{"formula": "AgPdF₅ (silver palladium fluoride)", "sg": "Immm", "xc": "DFT-r2SCAN", "ε2 at 0.5 eV excluding the intraband (Drude) term": 5.7, "ε2 at 0.75 eV excluding the intraband (Drude) term": 4.6, "ε2 at 1 eV excluding the intraband (Drude) term": 3.3, "ε2 at 1.25 eV excluding the intraband (Drude) term": 2.7, "ε2 at 1.5 eV excluding the intraband (Drude) term": 2.7, "ε2 at 2 eV excluding the intraband (Drude) term": 6.1}
{"formula": "Ti₂FeIr₂CuIn₂", "sg": "P4̄m2", "xc": "DFT-r2SCAN", "ΔEf [eV atom⁻¹]": -0.4}
{"formula": "Co(SO₄)₂", "sg": "P1", "xc": "DFT-HSE06", "computed direct band gap [eV]": 1.13}
{"formula": "Ca2IrZn3Ga4", "sg": "P-4m2", "xc": "DFT-r2SCAN", "absorption cross section per unit volume of a small sphere in water from 400 to 700 nm [μm²/μm³]": 19, "absorption cross section per unit volume of a small sphere in water from 700 to 1350 nm [μm²/μm³]": 4.4}
{"formula": "MoCoNi", "sg": "Imm2", "xc": "DFT-r2SCAN", "V/N [Å³/atom]": 12}
{"formula": "Zr2TiAuO", "sg": "P4/mmm", "xc": "DFT-r2SCAN", "computed bandgap energy [eV]": 0.0}
{"formula": "K2Pt(CO3)2", "sg": "C2/m", "xc": "DFT-r2SCAN", "DOS effective mass md* of the conduction band [m0]": 3.9, "NC (300 K) [cm^-3]": 1.9e+20, "CB1–CB2 separation [eV]": 2.95, "hole effective mass [m0]": 3.4, "m*_DOS,h [m0]": 11, "effective valence band density of states (300 K) [cm^-3]": 9.6e+20}
{"formula": "sodalite (Na₄Al₃Si₃O₁₂Cl)", "xc": "r²SCAN shifted to the HSE06 gap", "refractive index in the long-wavelength limit": 1.48, "electronic contribution to the dielectric constant": 2.18, "n(589 nm)": 1.49, "Abbe number (νd)": 68, "absorption threshold for vertical transitions at α = 1 μm⁻¹ [eV]": 7.01, "computed onset–gap separation (E_onset − E_gap) [eV]": 0.50, "measured": "refractive index 1.483 (sodalite, at 589 nm, approximate)"}
{"formula": "Mg₂In₂Te₅ (magnesium indium telluride)", "sg": "P3̄m1", "xc": "r²SCAN+rVV10", "dE_g/dP [meV/GPa]": 82.7, "computed band gap volume deformation potential [eV]": -2.44, "bulk modulus [GPa]": 29.5}
{"formula": "Ca₅CuZn₄ intermetallic", "sg": "P4/mmm", "xc": "DFT-r2SCAN", "absorption cross section per unit volume of a small sphere in water from 400 to 700 nm [μm²/μm³]": 35, "absorption cross section per unit volume of a small sphere in water from 700 to 1350 nm [μm²/μm³]": 5.4}
{"formula": "Ag2BiSbTe4", "sg": "P2/m", "xc": "r²SCAN+rVV10", "ε2 at 0.5 eV excluding the intraband (Drude) term": 0.84, "ε2 at 0.75 eV excluding the intraband (Drude) term": 1.1, "ε2 at 1 eV excluding the intraband (Drude) term": 2.6, "ε2 at 1.25 eV excluding the intraband (Drude) term": 17, "ε2 at 1.5 eV excluding the intraband (Drude) term": 50, "ε2 at 2 eV excluding the intraband (Drude) term": 81}
{"formula": "C15H10AgN5O4", "sg": "P21", "xc": "r²SCAN+rVV10 shifted to the HSE06 gap", "refractive index at 589 nm in a direction 17° from the a axis": 1.65, "refractive index n along [010] at λ = 589 nm": 2.05, "589 nm refractive index for polarization 17° off the c-axis": 2.11}